1. MnNi2Pd2Cu3 (P4mm): DFT (PBEsol) volume 12.1 Å³ per atom
2. ordered BeZnS0.5Te1.5 (Pmm2), at a pressure of 2 GPa: MACE-MPA-0 (machine-learned potential) volume 23.1 Å³ per atom